We ran r2SCAN+rVV10 on Mn₂Te₆Ti in #12 and found that its average self-force constant of Mn is 120 N/m, its average self-force constant of Ti is 91 N/m and its average self-force constant of Te is 83 N/m.
When BaFe2(P2O7)2 in P-1 is calculated with r2SCAN+U, the average self-force constant of Ba is 77 N/m, the average self-force constant of Fe is 264 N/m, the average self-force constant of P is 1007 N/m and the average self-force constant of O is 361 N/m.
We ran r2SCAN+U on C₆FeKLi₃O₁₂ in #15 and found that its average self-force constant of K is 16 N/m, its average self-force constant of Li is 60 N/m, its average self-force constant of Fe is 180 N/m, its average self-force constant of C is 885 N/m and its average self-force constant of O is 423 N/m.
When ordered GeTe₀.₅Se₀.₅ in #26 is calculated with r2SCAN+rVV10, the average self-force constant of Ge is 63 N/m, the average self-force constant of Te is 79 N/m and the average self-force constant of Se is 74 N/m.
When AgO₆TaTe in #163 is calculated with r2SCAN meta-GGA, the average self-force constant of Ag is 37 N/m, the average self-force constant of Ta is 477 N/m, the average self-force constant of Te is 709 N/m and the average self-force constant of O is 231 N/m.
When F₁₂NiRh₂ in #2 is calculated with r2SCAN+U+rVV10, the average self-force constant of Ni is 222 N/m, the average self-force constant of Rh is 838 N/m and the average self-force constant of F is 163 N/m.
We ran r2SCAN meta-GGA on Cu₂O₅Tm₂ in #33 and found that its average self-force constant of Tm is 235 N/m, its average self-force constant of Cu is 208 N/m and its average self-force constant of O is 185 N/m.
We ran r2SCAN+rVV10 on Na₂HPO₃·5H₂O in #31 and found that its average self-force constant of Na is 58 N/m, its average self-force constant of H is 254 N/m, its average self-force constant of P is 976 N/m and its average self-force constant of O is 461 N/m.
We ran r2SCAN meta-GGA on MnNa₆S₄ in #186 and found that its average self-force constant of Na is 38 N/m, its average self-force constant of Mn is 126 N/m and its average self-force constant of S is 83 N/m.
When ThCr2Si2-type As₂LaPd₂ is calculated with r2SCAN meta-GGA, the average self-force constant of La is 78 N/m, the average self-force constant of Pd is 61 N/m and the average self-force constant of As is 120 N/m.
We ran r2SCAN meta-GGA on N₃Sr₂V in #15 and found that its average self-force constant of Sr is 105 N/m, its average self-force constant of V is 626 N/m and its average self-force constant of N is 217 N/m.
We ran r2SCAN+rVV10 on IrNbS₄ in #31 and found that its average self-force constant of Ir is 369 N/m, its average self-force constant of Nb is 253 N/m and its average self-force constant of S is 178 N/m.
When H₆K₂N₃Na in #84 is calculated with r2SCAN meta-GGA, the average self-force constant of K is 36 N/m, the average self-force constant of Na is 66 N/m, the average self-force constant of N is 484 N/m and the average self-force constant of H is 243 N/m.
We ran r2SCAN meta-GGA on AsBeLi in #129 and found that its average self-force constant of Li is 30 N/m, its average self-force constant of Be is 94 N/m and its average self-force constant of As is 140 N/m.
We ran r2SCAN meta-GGA on MgNa₂O₄Si in #7 and found that its average self-force constant of Na is 65 N/m, its average self-force constant of Mg is 235 N/m, its average self-force constant of Si is 730 N/m and its average self-force constant of O is 282 N/m.
When α-Mg3Bi2 in P-3m1 is calculated with r2SCAN+rVV10, the average self-force constant of Mg is 51 N/m and the average self-force constant of Bi is 81 N/m.
When Sb₄Te₃ in #166 is calculated with r2SCAN+rVV10, the average self-force constant of Sb is 77 N/m and the average self-force constant of Te is 64 N/m.
When CsSe₃YZn in #63 is calculated with r2SCAN+rVV10, the average self-force constant of Cs is 29 N/m, the average self-force constant of Y is 121 N/m, the average self-force constant of Zn is 94 N/m and the average self-force constant of Se is 100 N/m.
We ran r2SCAN+U on Bi₂F₁₂Mn in #1 and found that its average self-force constant of Bi is 379 N/m, its average self-force constant of Mn is 592 N/m and its average self-force constant of F is 132 N/m.
When CsMnF₄·2H₂O in #15 is calculated with r2SCAN+U, the average self-force constant of Cs is 33 N/m, the average self-force constant of Mn is 412 N/m, the average self-force constant of O is 560 N/m, the average self-force constant of H is 261 N/m and the average self-force constant of F is 110 N/m.
We ran r2SCAN meta-GGA on CsCl-type InLa and found that its average self-force constant of La is 72 N/m and its average self-force constant of In is 55 N/m.
We ran r2SCAN+rVV10 on CuMnTe₃Y in #63 and found that its average self-force constant of Y is 96 N/m, its average self-force constant of Cu is 74 N/m, its average self-force constant of Mn is 65 N/m and its average self-force constant of Te is 89 N/m.
We ran r2SCAN meta-GGA on B₂₀InNi₂₁ in #221 and found that its average self-force constant of Ni is 159 N/m, its average self-force constant of In is 43 N/m and its average self-force constant of B is 242 N/m.
We ran r2SCAN+U on Cr₂F₈Mn in #121 and found that its average self-force constant of Mn is 132 N/m, its average self-force constant of Cr is 426 N/m and its average self-force constant of F is 141 N/m.
When MgO₁₀V₄ in #38 is calculated with r2SCAN+U, the average self-force constant of Mg is 154 N/m, the average self-force constant of V is 613 N/m and the average self-force constant of O is 261 N/m.
When antifluorite lithium selenide in #225 is calculated with r2SCAN meta-GGA, the average self-force constant of Li is 43 N/m and the average self-force constant of Se is 85 N/m.
When iron borate (FeBO₃) in #62 is calculated with r2SCAN+U, the average self-force constant of Fe is 232 N/m, the average self-force constant of B is 588 N/m and the average self-force constant of O is 331 N/m.
When Mg2SeBr2 in R-3m is calculated with r2SCAN+rVV10, the average self-force constant of Mg is 72 N/m, the average self-force constant of Se is 99 N/m and the average self-force constant of Br is 67 N/m.
We ran r2SCAN meta-GGA on Cu2(PO4)(OH) in P21/c and found that its average self-force constant of Cu is 197 N/m, its average self-force constant of H is 274 N/m, its average self-force constant of P is 946 N/m and its average self-force constant of O is 347 N/m.
When HfNiGe in F-43m is calculated with r2SCAN meta-GGA, the average self-force constant of Hf is 220 N/m, the average self-force constant of Ni is 181 N/m and the average self-force constant of Ge is 164 N/m.
We ran r2SCAN+rVV10 on Te₉V₂ in #15 and found that its average self-force constant of V is 162 N/m and its average self-force constant of Te is 93 N/m.
We ran r2SCAN meta-GGA on LiCu2AsS4 in I-42m and found that its average self-force constant of Li is 43 N/m, its average self-force constant of Cu is 66 N/m, its average self-force constant of As is 253 N/m and its average self-force constant of S is 136 N/m.